Calculations on the neutral v_Se defect (site 1 of 2) in In2TeSe (P3m1, no. 156) (calculated in a cell of 32 atoms) with rev-vdW-DF2 (remark: doubtful) yield a calculated widest gap near the Fermi level of 0.204 eV.
Calculations on Bi substituting for Pt in 1T-PtSe2 (P-3m1) (1 in 9) with optB88-vdW yield a density of states within about 0.4 eV of the Fermi level of 0.217 states/eV per atom.
Calculations on a (110)-oriented Lu2Zr2O7 surface (C2/m, no. 12) (thickness t = 16.3 Å) with SevenNet-0 (machine-learned potential) yield a surface energy of 1.11 J/m2.
With MS0, we obtain for Cd substituting for In (next to 2 P and 2 Sb) in In2Ga3P2Sb3 (Cm) (1 in 6) (remark: doubtful: it includes the strain energy of another functional's geometry) a substitution energy of 0.32 eV.
Calculations on the neutral Sn_Te defect (7-fold site) in Cs2BaSn2Te4 (C2/m, no. 12) (calculated in a cell of 27 atoms) with r2SCAN+D3(BJ)-ATM yield a calculated widest gap near the Fermi level of 0.555 eV and a calculated gap between filled and empty levels of 0.555 eV.
Calculations on the As_Ge defect in MgAu6Ge (P4/mmm, no. 123) (1 out of 4) with PET-OMAD-S (machine-learned potential) yield a substitution energy of 0.21 eV.
With DFT-PBEsol, we obtain for BaSrGeS4 (P21/m, no. 11) an onset of strong absorption (10 per μm) of 3.372 eV, a reflectance at 589 nm of 20.22 %, a refractive index at 589 nm of 2.634, an extinction coefficient at 589 nm of 0.000, a refractive index at 193 nm of 2.410 and an extinction coefficient at 193 nm of 2.261.
With PET-OMat-S (machine-learned potential), we obtain for Rb3K2CuAsP (R3m) a shear modulus (Hill average) of 11.14 GPa, a Young's modulus (Hill average) of 27.43 GPa, a highest zone-centre vibration of the computed cell of 308.5 cm⁻¹, an energy of mixing from Rb3K2CuP2 and Rb3K2CuAs2 in the R-3m structure of -0.106 meV/atom, a Poisson's ratio (Hill average) of 0.231 and a longitudinal speed of sound in a polycrystal of 3.169 km/s.